* trigonal Te [P3_121, #152], Cl_i, using elemental reference phases for the atomic chemical potentials: HSE06 hybrid DFT (remark: an unsure finite-size correction; a lower state may be missing; not checked against measurements) defect formation energy at mid-gap 0.98 eV, equilibrium charge state for a mid-gap Fermi level 1 e, ΔE_f(q = +1) with the Fermi energy at the VBM 0.62 eV, ΔE_f(q = -1) with the Fermi energy at the VBM 1.60 eV
* adsorbed MoF6 on bare Ti(0001), intact molecule, surface coverage 0.84 nm^-2: r2SCAN+rVV10 (remark: the slab's magnetism is unchecked; the slab's magnetism is probably much exaggerated; at best metastable, as a reacted form is lower in r2SCAN+rVV10; a bond of the surface opens) deformation energy of the substrate 1.55 eV, adsorbate deformation energy 5.46 eV, interaction energy between the deformed adsorbate and the deformed surface -12.06 eV, change in nonlocal dispersion energy on adsorption -0.38 eV
* interstitial H near the interfaces of the ZrO2/SiO2 stack on Si(001), d = 6.5 Å into Si from interface 1, upper SiO2/Si(001) face, 2-fold Si coordination for q = +1, 1-fold for q = -1: HISS (remark: one site in one model; its depth differs with its charge; the same calculation in HSE06 missed its lab check) effective U for charge state 0 -0.20 eV
* polar orthorhombic Hf0.5Zr0.5O2 (space group Pca2₁), (001) film, +2% biaxial strain, Hf16Zr16O64 SQS cell, homogeneous polarization switching via Pbcm with O crossing the cation planes: DFT (PBEsol) (remark: the same calculation in r2SCAN+rVV10 missed its lab check; real films switch at far lower fields) intrinsic E_c from the steepest slope of the path (forward) 15.3 MV/cm, intrinsic coercive field from the maximum slope of the switching path, backward 15.5 MV/cm
* gas-phase reaction Al(hfac)(CH3)2 → Al(CF2C(O)CHC(CF3)O)(CH3) + CH3F, hfac: hexafluoroacetylacetonate: r2SCAN+rVV10//PBE0-D3(BJ) (remark: not checked against measurements) molar enthalpy of reaction at 298 K 154.8 kJ/mol
* Sc-substituted polar orthorhombic ZrO2 with Sc on 6.25% of cation sites and 1.56% of the O sites vacant to compensate it, ε_biax = -1%, (001) film, one Zr30Sc2O63 SQS, monodomain, axes: 1 long, 3 along P (P = 0 in fluorite): DFT (PBEsol) (remark: not checked against measurements) piezoelectric coefficient e33 -1.04 C/m2, piezoelectric coefficient e31 -0.83 C/m2, piezoelectric coefficient e32 -1.64 C/m2, piezoelectric coefficient e15 -0.10 C/m2, piezoelectric coefficient e24 0.83 C/m2
* an O vacancy with added N near the interface of amorphous HfO2 on amorphous InGaZn4O7, 1.0 Å into the amorphous HfO2 from interface 1: r2SCAN meta-GGA (remark: one site in one model; the glass itself may hold the carrier; a nearby site is lower; a lower state of another sort isn't counted; includes a wider rearrangement of the stack; the same calculation in HSE06 missed its lab check) thermodynamic charge-state transition energy (+3/+2) measured from the valence band top of amorphous InGaZn4O7 0.46 eV
* clean (101) facet of anatase-phase TiO2, ordered monolayer of the phosphonic acid C10H6F17O3P (R-PO(OH)2 → RPO3H* + H*, R = 1H,1H,2H,2H-perfluorodecyl, H* on a surface anion), molecular coverage 2.58 nm⁻², 1 per periodic cell: BEEF-vdW on rev-vdW-DF2 geometries (remark: this kind of calculation missed its lab check; such changes were mostly too negative) work function shift relative to the uncoated surface, from the vacuum potential step in the absence of band bending 0.08 eV
* amorphous In-Ga-Zn-O (In:Ga:Zn = 5:1:6), Zn atom (bonded to 4 O at 1.91 to 1.99 Å) (the lower in coupling of 2 such), defect-free quenched configuration #2: r2SCAN with semicore states (remark: such values missed their lab check; a learned potential made the glass) ⁶⁷Zn quadrupole coupling C_Q (eQV_zz/h) -14.3 MHz
* H:Si(001)-2×1, loss peak (mostly the Si-H stretch of SiH bonded to three Si) in the infrared difference spectrum (after less before, reacting groups only, field normal to the surface, 20 cm-1 line width) of the step BH3(g) + H* → BH2* + H2(g) (at a surface Si atom), 2.4 nm² per periodic cell: r2SCAN+rVV10 (remark: the product may have lower forms) band position (harmonic approximation) 2157 cm⁻¹
* the reaction W(C2H5)Cl4* → W(C2H4)Cl4* + H* on W(110): r2SCAN+rVV10//rev-vdW-DF2 (remark: the same calculation in rev-vdW-DF2 missed its lab check) energy barrier for the surface reaction from the adsorbed initial state 0.81 eV
* clean TiN(100) surface, reaction [C4H9S]* + MoCl5 → Cl* + [C4H9S]MoCl4* at a full inhibitor layer of butanethiol (bound by BuSH → C4H9S* + ½ H2; 5.6 per nm²), in-plane cell area 1.78 nm²: optB88-vdW//r2SCAN+rVV10 (remark: not checked against measurements; in the adsorbed product the ligand only bridges to the surface; other bonds change too; the reference layer relaxed to a lower form) energy of the adsorbed products relative to the separated reactants 0.47 eV
* amorphous carbon-doped silicon oxide (SiCOH) with a methyl/Si molar ratio of two thirds (represented by Si27C18O45H54), reaction Si-CH3 + HBr → Si-Br + CH4 of one molecule with one Si-CH3 bond, transition-state geometry for breaking one typical 1.85 Å bond joining the target Si (neighbors: 3 O, 1 C) to the leaving C (neighbors: 3 H, 1 Si, angles to this bond 108°, 112° and 113°): r2SCAN+rVV10 (remark: the glass is a bond-switching model; a higher saddle may lie on the way) magnitude of the imaginary frequency with all other glass atoms fixed 280 cm⁻¹, d(Si–C) between the attacked and leaving atoms 2.13 Å, Si–Br_mol distance at the attacked Si 3.47 Å, Br–H distance (Br from the molecule, H the transferred atom) 2.55 Å, C···H distance (leaving atom to transferred atom) 1.13 Å
* quartz (SiO2) [P3_221, #154], V_Si–H_i complex, charge +1, spin 1, about C1 symmetry, nucleus: Si with 4 O at 1.61 to 1.70 Å, 3.7 Å from the atom with the most spin: PBEsol on HSE06 geometries Voronoi spin population of the atom 0.000 electrons
* gas-phase dissociation GaEt3⁻ → GaEt2⁻ + C2H5: ωB97M-V//ωB97X-D3(BJ) (remark: not checked against measurements; the ion is at best metastable) ΔE_diss(0 K) 1.85 eV
* Si0.5Ge0.5(100)-(2×1) surface, each dimer atom capped by one H, etch step (*Ge)2(*SiH)GeH + F2(g) → (*Ge)2GeHF + *SiHF (F2 breaking the Ge-Si dimer bond), 1.22 nm² slab cell: r2SCAN+rVV10 (remark: one random arrangement of the alloy) d_Ge-F (new bond, product) 1.77 Å, d_Si-F (new bond, product) 1.60 Å